formula & symmetry & case & theory & result \\
\hline
monoclinic Zr$_3$FeSi$_3$ & C2/m & Ga-on-Si substitution (GaSi) (next to 3 Fe), 1-in-18 replacement & PET-OMat-S (machine-learned potential) & energy of substitution 1.21 eV \\
monoclinic CsSnF$_2$Br & Cm & neutral Li interstitial ($\mathrm{Li_{i}}$), 35 atoms/cell & HSE & calculated widest gap in the density of states around E$_F$ 2.041 eV; calculated energy of the lowest unoccupied state relative to the highest occupied state 1.447 eV; M$_{tot}$ per cell 1 Bohr magnetons; highest spin magnetic moment among all atomic sites 0.102 Bohr magnetons \\